First-principles data

triclinic Ba3Ag8Ga3 (space group P-1, No. 2), neutral point defect V_Ag (next to 4 Ag, 5 Ba and 1 Ga), simulation box of 28 atoms | r2SCAN meta-GGA | mean outward shift of the defect site's first shell of neighbours: 0.047 Å | largest shift of a host atom: 0.488 Å
Hf2NbAl (space group P4/mmm), neutral Nb-on-Hf antisite, 32-atom cell | r2SCAN meta-GGA | mean outward shift of the defect site's first shell of neighbours: -0.060 Å | largest shift of a host atom: 0.152 Å
monoclinic ordered BaPt3Sn0.5Ge0.5 (space group C2/m, No. 12), neutral point defect Ge_Pt (site 2 of 2), simulation box of 30 atoms | r2SCAN meta-GGA | mean outward shift of the defect site's first shell of neighbours: -0.016 Å | largest shift of a host atom: 0.215 Å
Hf2Ta3Mo3C8 (space group P1), neutral Mo vacancy (site 2 of 3), 32-atom cell | r2SCAN meta-GGA | mean outward shift of the defect site's first shell of neighbours: 0.021 Å | largest shift of a host atom: 0.459 Å
tetragonal ordered Ga0.25Al0.75P0.5As0.5 (space group P-4m2, No. 115), neutral point defect Al_As, simulation box of 32 atoms | DFT (PBEsol) | mean outward shift of the defect site's first shell of neighbours: 0.111 Å | largest shift of a host atom: 0.132 Å
rhombohedral Y8SbTe4Se3 (space group R-3m, No. 166), neutral point defect V_Y (next to 3 Se and 3 Te), simulation box of 32 atoms | r2SCAN meta-GGA | mean outward shift of the defect site's first shell of neighbours: 0.020 Å | largest shift of a host atom: 0.129 Å
BaFeRhAs2 (space group I-4m2), neutral Rh-on-As antisite, 25-atom cell | r2SCAN meta-GGA | mean outward shift of the defect site's first shell of neighbours: -0.265 Å | largest shift of a host atom: 0.388 Å
orthorhombic Mn2PtNi9 (space group Cmmm, No. 65), neutral point defect V_Ni (site 4 of 4), simulation box of 24 atoms | DFT (PBEsol) | mean outward shift of the defect site's first shell of neighbours: -0.017 Å | largest shift of a host atom: 0.097 Å
Sr2PdAg3Sb4 (space group P-4m2), neutral Ag-on-Sb antisite (site 3 of 3), 40-atom cell | r2SCAN meta-GGA | mean outward shift of the defect site's first shell of neighbours: 0.109 Å | largest shift of a host atom: 0.248 Å
CaFeIrP2 (space group I-4m2), neutral P vacancy, 25-atom cell | r2SCAN meta-GGA | mean outward shift of the defect site's first shell of neighbours: 0.076 Å | largest shift of a host atom: 0.177 Å
monoclinic MgGa2SnN4 (space group Pm, No. 6), neutral point defect V_Ga (site 2 of 2), simulation box of 32 atoms | r2SCAN meta-GGA | mean outward shift of the defect site's first shell of neighbours: 0.305 Å | largest shift of a host atom: 0.371 Å
tetragonal Cs2MoCl4I2 (space group I4/mmm, No. 139), neutral point defect V_Cs, simulation box of 36 atoms | r2SCAN meta-GGA | mean outward shift of the defect site's first shell of neighbours: 0.048 Å | largest shift of a host atom: 0.106 Å